DFT results

We ran r2SCAN meta-GGA on Au_Sc in scandium aluminum nitride (ScAl7N8) in Cm (alloy with an ordered atomic arrangement) and found that its minimum Au–N interatomic distance in charge state -2 is 2.16 angstrom and its off-center displacement of Au (charge state -2) is 0.36 angstrom.